Computed values

compound & symmetry & method & remark & electron effective mass m* [m0] \\
\hline
Sr3Ca2ZnN3Cl3 & Cm & r²SCAN & - & 0.35 \\
InAl4Sb3As2 & I-4m2 & GGA-PBEsol & - & 0.10 \\
K$_2$Li$_4$PSb & #25 & r²SCAN & - & 0.31 \\
Nb3VO10 & Pm & rVV10 & doubtful & 1.23 \\
CsIn2NbTe4 & I-42m & r²SCAN & - & 0.85 \\
MgHgS2 & I-42d & r2SCAN-L & - & 0.21 \\
Sr$_3$Li$_2$Mg$_2$P$_4$ & #164 & r²SCAN & - & 0.43 \\
Na2ScSbSe4 & P2/m & MS0 & doubtful & 0.24 \\
In$_2$Al$_5$P$_3$Sb$_4$ & #160 & HSE & - & 0.16 \\
Na$_2$HOCl & #11 & r2SCAN+D4 & - & 0.44 \\
Mg2AlNO2 & Cmc21 & r2SCAN+D3(BJ) & - & 0.33 \\
Li$_2$ReCl$_6$ & #148 & r2SCAN+rVV10 & doubtful & 2.49 \\
Cs$_2$LaBiS$_4$ & #10 & GGA-PBEsol & - & 0.38 \\
Ga$_3$SnCN$_3$ & #6 & HSE & - & 0.17 \\
TiSi$_3$C$_4$ & #38 & GGA-PBEsol & doubtful & 0.54 \\
BaZrAsPO$_8$ & #8 & r2SCAN+rVV10 & doubtful & 1.70 \\
RbScZnBr4Cl2 & C2 & GGA-PBEsol & doubtful & 1.24 \\
Ga$_2$Te$_2$BrI & #8 & r²SCAN & doubtful & 0.38 \\
Cs$_2$PtH$_4$ & #139 & r²SCAN & - & 0.54 \\
monoclinic Cd₂Pb₂SeSTe₂ & Pm, #6 & r2SCAN+rVV10 & doubtful & 0.18 \\
SnHfSi$_2$O$_8$ & #65 & GGA-PBEsol & - & 0.38 \\
monoclinic Al₄GaInTe₆ & Cm, #8 & HSE06+D3(BJ) & - & 0.33 \\
MgGa2As2O7 & R32 & r²SCAN & - & 1.64 \\
RhAl$_3$S$_6$ & #148 & GGA-PBEsol & - & 0.64 \\
CaSiF6 & R-3 & r²SCAN & - & 0.59 \\
GeSnS$_2$Se$_2$ & #8 & GAM & doubtful & 0.51 \\
CaPbSSe & #160 & HLE17 & - & 0.32 \\
RbAuI$_2$ & #194 & r²SCAN & - & 0.56 \\
SrPbHf2O6 & Imm2 & DFT-LDA & - & 0.48 \\
Sr$_2$AlBiO$_6$ & #87 & HSE & - & 0.34 \\
BNbO$_4$ & #82 & LDA+U & doubtful & 2.41 \\
Sc$_2$GeSe$_4$ & #227 & r²SCAN & - & 0.63 \\